{"compound": "m-HfO2", "system": "Ni at an interstitial site, charge +3, spin 1/2, about C1 symmetry, nucleus: Hf with 7 O at 2.02 to 2.23 Å and 1 Ni at 2.56 Å, 2.56 Å from the atom with the most spin", "method": "r2SCAN on HSE06 geometries", "remark": "hardly checked against measurements for such a metal; the isotropic part lacks core polarization", "isotropic component of the ¹⁷⁷Hf hyperfine tensor [MHz]": -3.33, "axial part (A∥ − A_iso)/2 of the ¹⁷⁷Hf hyperfine tensor [MHz]": -0.42}